| Compound | Theory | H–N distance in the product (broken bond) [Å] | Mayer bond order between the formerly bonded H and N atoms in the product | Product H-O bond length (bond formed by the reaction) [Å] | H–O Mayer bond order in the product (new bond) | Product N-O bond length (bond formed by the reaction) [Å] | N–O Mayer bond order in the product (new bond) |
|---|---|---|---|---|---|---|---|
| the gas-phase addition RuO4 + NH3 → RuO2(NH2O)(OH) | ωB97X-D3(BJ) | 3.66 | 0.00 | 0.97 | 0.95 | 1.41 | 0.97 |